formula	case	functional	remark	quadrupole coupling C_Q of ¹¹⁵In [MHz]
amorphous InGaZnO4	In atom (bonded to 6 O; to 5 O without the defect; 3.20 Å from the defect) at interstitial H (charge -1; as a hydroxyl; nearest metals Ga at 2.4 Å, In at 2.5 Å, In at 2.7 Å, In at 2.9 Å and In at 3.1 Å)	LAK on r2SCAN geometries	such values missed their lab check, which had only other elements; a learned potential made the glass; metals trap two of the electrons, and in HSE06 such forms are almost never as stable as charge +1; includes a lasting rearrangement of the glass	-214